DFT results

crystal, space group, method, result, experiment
CuIn2Ge2P5, "C2, no. 5", r²SCAN, density 4.57 g/cm^3; decomposition energy ΔEd (compound minus competing phases) 28 meV per atom; energy of cohesion 3.55 eV atom⁻¹, -
BiCl3, "P6_322, no. 182", r²SCAN+D4, density 4.51 g/cm^3; decomposition energy ΔEd (compound minus competing phases) 9 meV per atom, BiCl3 (phase not stated): density 4.7 g/cm³ (298 K)
NaAlGe, P4/nmm, r²SCAN, density 3.22 g/cm^3; decomposition energy ΔEd (compound minus competing phases) -120 meV per atom; energy of cohesion 3.11 eV atom⁻¹; N(EF) 0.10 per eV per atom, -
Ru2NbIn, "Fm-3m, no. 225", r²SCAN, density 10.68 g/cm^3; energy of cohesion 5.72 eV atom⁻¹; N(EF) 0.04 per eV per atom, -
Cd2B2O5, "P-1, no. 2", r²SCAN, density 5.14 g/cm^3; decomposition energy ΔEd (compound minus competing phases) -3 meV per atom; energy of cohesion 5.25 eV atom⁻¹, -
Li6PbSi2, "P-3m1, no. 164", PBEsol, density 3.58 g/cm^3; N(EF) 0.31 per eV per atom, -
Ca2BeWN4, "I-4, no. 82", PBE, density 5.07 g/cm^3; decomposition energy ΔEd (compound minus competing phases) 20 meV per atom; energy of cohesion 5.53 eV atom⁻¹, -
LuYTl2, "Fm-3m, no. 225", r²SCAN, density 10.63 g/cm^3; energy of cohesion 3.54 eV atom⁻¹; N(EF) 0.687 per eV per atom, -
HgTl3Bi, "I4mm, no. 107", r²SCAN+rVV10, density 11.71 g/cm^3; decomposition energy ΔEd (compound minus competing phases) 17 meV per atom; energy of cohesion 2.09 eV atom⁻¹; N(EF) 0.42 per eV per atom, -
Li2MgHg, "Fm-3m, no. 225", r²SCAN, density 5.65 g/cm^3; decomposition energy ΔEd (compound minus competing phases) 39 meV per atom; energy of cohesion 1.59 eV atom⁻¹; N(EF) 0.31 per eV per atom, -
Li2IrSi3, P63/mmc, r²SCAN, density 5.70 g/cm^3; decomposition energy ΔEd (compound minus competing phases) -27 meV per atom; energy of cohesion 4.56 eV atom⁻¹; N(EF) 0.24 per eV per atom, -
CsRuHgAs, "P4/nmm, no. 129", r²SCAN, density 7.40 g/cm^3; energy of cohesion 3.00 eV atom⁻¹; N(EF) 0.584 per eV per atom, -
BeInPO4, "Pna2_1, no. 33", r²SCAN+rVV10, density 4.14 g/cm^3; decomposition energy ΔEd (compound minus competing phases) -3 meV per atom; energy of cohesion 5.44 eV atom⁻¹, -
RaBa2O2Te, "Immm, no. 71", r²SCAN, density 6.14 g/cm^3; decomposition energy ΔEd (compound minus competing phases) 23 meV per atom; energy of cohesion 4.73 eV atom⁻¹, -
Sr2PbO3, C2, r²SCAN, density 6.79 g/cm^3; decomposition energy ΔEd (compound minus competing phases) 34 meV per atom; energy of cohesion 4.85 eV atom⁻¹, -
BaSrNi4P4, "P4/mmm, no. 123", r²SCAN, density 5.52 g/cm^3; decomposition energy ΔEd (compound minus competing phases) 2 meV per atom; energy of cohesion 4.48 eV atom⁻¹; N(EF) 0.63 per eV per atom, -
ThPaAl4, "F-43m, no. 216", r²SCAN, density 7.71 g/cm^3; decomposition energy ΔEd (compound minus competing phases) 66 meV per atom; energy of cohesion 4.80 eV atom⁻¹; N(EF) 0.99 per eV per atom, -
InC2N3, "P-1, no. 2", optB86b-vdW, density 3.16 g/cm^3, -
ZnP2, I4122, r²SCAN+rVV10, density 3.84 g/cm^3; decomposition energy ΔEd (compound minus competing phases) 90 meV per atom; energy of cohesion 3.15 eV atom⁻¹, "ZnP2 (β, monoclinic, P21/c): density 3.55 g/cm³"
LiHg3, "P6_3/mmc, no. 194", r²SCAN, density 11.75 g/cm^3; decomposition energy ΔEd (compound minus competing phases) 7 meV per atom; N(EF) 0.30 per eV per atom, -
ZrCo2B2, "I4/mmm, no. 139", PBE, density 7.41 g/cm^3; decomposition energy ΔEd (compound minus competing phases) -3 meV per atom; energy of cohesion 6.42 eV atom⁻¹; N(EF) 0.38 per eV per atom, -
Al2(HPO3)3, "P6_3/m, no. 176", r²SCAN, density 2.56 g/cm^3; decomposition energy ΔEd (compound minus competing phases) -17 meV per atom; energy of cohesion 5.17 eV atom⁻¹, -
MgAu2Sn, "P4/mmm, no. 123", r²SCAN, density 11.45 g/cm^3; energy of cohesion 3.25 eV atom⁻¹; N(EF) 0.314 per eV per atom, -
Nb3Mo2, I4/mmm, r²SCAN, density 9.23 g/cm^3; energy of cohesion 6.23 eV atom⁻¹; N(EF) 0.63 per eV per atom, -